First-principles data

Task: estimate the DFT (PBEsol) result for Al3GaP2As2 (No. 38) (-2.4% biaxial strain in the (010) plane).
Answer: computed minimum direct band gap 0.945 eV

Task: estimate the DFT (r2SCAN) result for Ge3Bi4 (P-43m) (at 2 GPa).
Answer: a-axis length 6.026 angstrom, density 7.997 g/cm³, ⟨d_NN⟩ 2.744 angstrom and ⟨d_NN⟩ (Ge site, 4-fold coordination) 2.744 angstrom

Task: estimate the LAK result for K6OSe2 (No. 164) (+4.5% shear strain between [1-100] and [0001]).
Answer: E_onset (α = 10 μm⁻¹) 3.076 eV, optical reflectivity at a wavelength of 589 nm 12.43 %, real part of the complex refractive index at 589 nm 2.089, optical extinction coefficient at a wavelength of 589 nm 0.026, real part of the complex refractive index at 193 nm 1.430 and optical extinction coefficient at a wavelength of 193 nm 1.559

Task: estimate the rev-vdW-DF2 result for In6Te2Se3S (P3m1).
Answer: a-axis length 4.136 angstrom, unit cell dimension c 25.29 angstrom, density 5.378 g/cm³ and ⟨d_NN⟩ 2.720 angstrom